First-principles data

## SmZrF7 (P21/c)
DFT (r2SCAN) results
remark: without LO-TO splitting
top zone-centre optical mode: 633 cm⁻¹

## SnSe2 (I-42d)
DFT (r2SCAN) results
remark: signs depend on the cell's orientation
SHG coefficient d14: 72.0 pm/V

## Ca4P6N12S (I-43m), at 600 K
DFT (r2SCAN) results
50% thermal conductivity accumulation frequency: 162 cm⁻¹
90% thermal conductivity accumulation frequency: 598 cm⁻¹

## ZrPO4 (Cm), at 600 K
DFT (r2SCAN) results
lattice thermal conductivity along the a axis: 2.8 W m-1 K-1
lattice thermal conductivity along the b axis: 3.7 W m-1 K-1
lattice part of the thermal conductivity along c: 2.2 W m-1 K-1

## CsBiZnTe3 (Cmcm)
r²SCAN+rVV10 results
r.m.s. amplitude of vibration of zinc parallel to the a axis at 298 K: 0.129 Å
root-mean-square displacement of zinc atoms along b at 298 K: 0.144 Å
r.m.s. amplitude of thermal vibration of Zn along the c-axis at T = 298 K: 0.118 Å
r.m.s. amplitude of vibration of tellurium parallel to the a axis at 298 K: 0.114 Å
root-mean-square displacement of tellurium atoms along b at 298 K: 0.124 Å
r.m.s. amplitude of thermal vibration of Te along the c-axis at T = 298 K: 0.117 Å

## orthorhombic perovskite ScVO3
r²SCAN+U results
pressure coefficient of the highest-frequency mode: 2.3 cm-1/GPa
mode Grüneisen parameter γ(ω_max): 0.65
elastic bulk modulus: 195 GPa

## SrCa2N2 (P-3m1)
DFT (r2SCAN) results
r.m.s. amplitude of thermal vibration of Sr along the c-axis at T = 298 K: 0.112 Å
u_rms of Sr perpendicular to c at 298 K: 0.131 Å
r.m.s. amplitude of thermal vibration of Ca along the c-axis at T = 298 K: 0.106 Å
u_rms of Ca perpendicular to c at 298 K: 0.097 Å
r.m.s. amplitude of thermal vibration of N along the c-axis at T = 298 K: 0.115 Å
u_rms of N perpendicular to c at 298 K: 0.103 Å

## AuS (C2/m)
HSE06 + spin-orbit coupling results
intrinsic carrier concentration ni at T = 600 K: 5.2e+15 per cm³
intrinsic carrier concentration ni at T = 900 K: 2.6e+17 per cm³